Computed values

Calculations on an isolated sheet of Hf4S4TeSe3 with SevenNet-l3i5 (machine-learned potential) (remark: doubtful: the cell and its end members may not have kept one structure) yield a ΔE_mix vs. isostructural 2D HfSTe and 2D HfSSe of -4.737 meV per atom.
With DFT (PBEsol), we obtain for a sheet of Hf2S2TeSe (remark: doubtful: the cell and its end members may not have kept one structure) a ΔE_mix vs. isostructural 2D HfSTe and 2D HfSSe of 1.786 meV per atom.